Calculated properties

[r2SCAN+rVV10] a free-standing (100) film of 6 cation layers cut from polar orthorhombic (Pca21) Hf0.5Zr0.5O2, polar axis c, Hf and Zr in alternate planes, 1×2 cell, bare, doped with 1 Ce for Hf per 51 Å² cell, dopants in the second cation layer at the face with the lower vacuum level before doping (remark: not checked against measurements): E_sol per Ce (fluorite CeO₂ → monoclinic HfO₂) = 0.551 eV per Ce, dopant-induced change in the vacuum energy difference across the slab (surface with higher E_vac before doping minus the opposite surface) = 0.06 eV